First-principles data

saddle point for H diffusing into stepped Rh(211), H at 1.4 at./nm², between its strongest binding sites on the surface and within 2.15 Å below it by rev-vdW-DF2 -> height of the hydrogen atom over the uppermost atoms of the pristine surface -1.37 Å, shortest H–Rh distance 1.70 Å, Bader net atomic charge Q(H) -0.12 e
alpha-Al2O3, Zr_{Al}–N_{O}, charge -1, spin 1/2, about C1 symmetry, nucleus: Zr with 1 N at 2.06 Å and 5 O at 2.07 to 2.22 Å, part of the defect and with the most spin by PBEsol on HSE06 geometries (remark: hardly checked against measurements for such a metal; the orbital term is left out, and may be large; the isotropic part lacks core polarization) -> axial hyperfine parameter b of ⁹¹Zr (defined by A∥ = a + 2b) 26.3 MHz
diamond cubic Si (Fd-3m, #227), Te_{Si}–Al_{Si}, spin magnetic moments of 0 and 1 μB in charge states +1 and 0, respectively by DD-r²SCAN (remark: depends on the cell's size) -> mass-weighted displacement ΔQ between charge states +1 and 0 0.96 amu^½ Å, maximum displacement of any atom between the q = +1 and q = 0 geometries 0.06 Å
monoclinic Ga2O3, K_{Ga}, charge +2, spin 2, on the Ga site with 4 O at a mean 1.84 Å, about C1 symmetry, nucleus: Ga with 6 O at 1.87 to 2.10 Å, 5.26 Å from the atom with the most spin by PBEsol on HSE06 geometries (remark: a lower, rearranged state exists; the ground state is unsure) -> e²qQ/h for ⁶⁹Ga -21.5 MHz, integrated spin magnetization in the atom's Voronoi volume -0.004 electrons